Calculated properties

Within r2SCAN, a neutral vacant selenium site ($\mathrm{Va_{Se}}$) in orthorhombic Sc$_{3}$SeS$_{2}$ [Immm] (supercell size: 30 atoms) is found to have a density of states within about 0.4 eV of the Fermi energy of 0.565 states/eV per atom.

Within PET-OMAD-S (machine-learned potential), orthorhombic Pd$_{3}$Cu$_{2}$Au$_{3}$ [Amm2] is found to have a volume of 14.7 Å³ per atom.

Within PBEsol+SOC, neptunium-site tantalum ($\mathrm{Ta_{Np}}$) in fcc NpH$_{2}$ (sublattice concentration 1/16) (remark: not the ground state) is found to have a density of states within about 0.4 eV of the Fermi energy of 1.336 states/eV per atom, a total magnetization of the cell of 50.09 Bohr magnetons, a highest spin magnetic moment among all atomic sites of 3.173 Bohr magnetons and a largest orbital moment magnitude on any atom of 2.852 Bohr magnetons.

Hf2TaS5Te [P1] was studied in rVV10, where its density of states within about 0.4 eV of the Fermi energy equals 0.366 states/eV per atom.

Within vdW-DF3-opt1, the orthorhombic Cd$_{4}$ZnSTe$_{4}$(100) surface [Imm2] (thickness t = 8.9 Å) (remark: doubtful: it includes the strain energy of another functional's geometry) is found to have a surface energy per unit area of 0.36 J/m2.

Within PBEsol, the orthorhombic Ga(010) surface [Cmcm] (thickness t = 12.0 Å) is found to have a surface energy per unit area of 0.72 J/m2. Experiment gives Ga (Cmce) a mean surface energy of 0.77 J/m² (293 K).

Titanium-site hafnium ($\mathrm{Hf_{Ti}}$) (site 2 of 2) in trigonal Ti$_{3}$NiS$_{6}$ [P$\bar{3}$1c] (sublattice concentration 1/12) was studied in OFR2, where its substitution energy E$_{sub}$ equals -0.34 eV.

the tetragonal CrTiCN(110) surface [P4mm] (thickness t = 10.4 Å) was studied in HSEsol, where its theoretical band gap equals 0.00 eV.